Calculated properties

At the GGA-PBE level, NiPdSi2 (P21/m) shows a density of states within about 0.2 eV of the Fermi energy of 0.337 states/eV per atom.
At the GGA-PBEsol level, the Ni2Co3Ru(110) surface (Pmmm) (6.1-Å-thick slab) shows a density of states within about 0.2 eV of the Fermi energy of 1.439 states/eV per atom, a spin polarisation in the vicinity of the Fermi level of -24.64 % and a maximum local spin moment of 1.690 μ_B.
At the HSE06@PBE level, the (10-10) surface of LiCaP (P-62m) (12.0 Å film) shows an ionisation energy of 3.29 eV.
According to GGA-PBE, the VTiO4(010) surface (Cmmm) (13.2-Å-thick slab) has a density of states within about 0.2 eV of the Fermi energy of 0.372 states/eV per atom, a spin polarisation in the vicinity of the Fermi level of 99.96 % and a maximum local spin moment of 1.085 μ_B.
According to PBEsol+D3(BJ), the (111) surface of antifluorite Mg2Ge (Fm-3m) (14.8 Å film) has a calculated bandgap of 0.55 eV. As measured, bulk Mg2Ge (antifluorite, Fm-3m) has a band gap of 0.54 eV (298 K, indirect).
According to DFT-LDA, AuTe2I (Pmma) (remark: doubtful: it includes the strain energy of another functional's geometry) has a formation enthalpy of -0.15 eV per atom.
According to GGA-PBE, a substitutional zirconium impurity at the niobium site (Zr_Nb) in ordered KTa0.5Nb0.5O3 (R3m) (1-in-4 replacement) (remark: doubtful) has a total spin moment ms of the cell of 0.317 μ_B and a maximum local spin moment of 0.026 μ_B.
At the GGA-PBEsol level, the ordered Ga0.4Al0.6As(11-20) surface (Cm) (4.0-Å-thick slab) shows a calculated lowest direct bandgap of 1.856 eV.